DFT results

rutile germanium(IV) oxide, vacancy-H pair (V_{Ge}–H_{i}), charge -2, spin 1/2, about Cs symmetry, nucleus: Ge with 6 O at 1.77 to 1.96 Å, 4.34 Å from the atom with the most spin / HSE06 hybrid DFT / e²qQ/h of ⁷³Ge 20.4 MHz / asymmetry of the EFG tensor 0.88 / spin-up minus spin-down electron count in the atom's Voronoi cell -0.001 electrons
α-quartz silicon(IV) oxide (space group P3221, #154), Ge-H pair (Ge_{Si}–H_{i}), charge 0, spin 1/2, about C1 symmetry, nucleus: Ge with 3 O at 1.74 to 1.80 Å, part of the defect and with the most spin / DD-PBE0 on HSE06 geometries (remark: this charge is never the stable one) / e²qQ/h of ⁷³Ge -17.1 MHz / spin-up minus spin-down electron count in the atom's Voronoi cell 0.557 electrons